Simulation summary

With HSE, we obtain for MoRhNi [P63/mmc] (on the lattice of TaRhNi) a computed band gap of 0.00 eV.
Calculations on Mg₄RhAg [P4/mmm, No. 123] with HISS+SOC yield a lowest optical-branch frequency at the BZ center (negative for an imaginary mode) of 64.39 cm-1.